Computed values

C5H12CuIN2S (P-1); r2SCAN+rVV10; energy of formation: -0.1 eV per atom
Bi4B6O15 (C2/c); DFT (r2SCAN); energy of formation: -2.1 eV per atom
SrDyAgSe3 (P2_1/m); r2SCAN+rVV10; energy of formation: -1.8 eV per atom
Sn3O2F2 (Pnma); r2SCAN+rVV10; energy of formation: -1.8 eV per atom
La2PdCuAs2O2 (P-4m2); DFT (r2SCAN); energy of formation: -2.0 eV per atom
Rb2Ca2USe6 (C2/m); r2SCAN+rVV10; energy of formation: -1.7 eV per atom
C4H4Mn3O10P2 (P-1); r2SCAN+U+rVV10; energy of formation: -1.5 eV per atom
CuFe2Cl6 (Cc); r2SCAN+U+rVV10; energy of formation: -1.0 eV per atom
Ca4AgZn3 (R-3m); DFT (r2SCAN); energy of formation: -0.2 eV per atom
Ta6MoPd (I4/mmm); DFT (r2SCAN); energy of formation: -0.1 eV per atom
Ni12CuGe3 (P4/mmm); DFT (r2SCAN); energy of formation: -0.2 eV per atom
K4PuF10 (I4/m); DFT (r2SCAN); energy of formation: -3.0 eV per atom
La2Ni4CuAs3 (P-4m2); DFT (r2SCAN); energy of formation: -0.8 eV per atom
CsK3S2 (P-4m2); r2SCAN+rVV10; energy of formation: -1.2 eV per atom
Ba6NiPdAu2 (R3); DFT (r2SCAN); energy of formation: -0.4 eV per atom
NbFeGe (Amm2); DFT (r2SCAN); energy of formation: -0.3 eV per atom